First-principles data

[ωB97X-D3(BJ)] gaseous Sc(NH2)(OEt)2, name: amidodiethoxoscandium: Sc-N distance = 2.001 Å, Sc-O distance (center to ligand) = 1.876 Å, N-Sc-O angle = 118 degrees, O-Sc-O angle = 124 degrees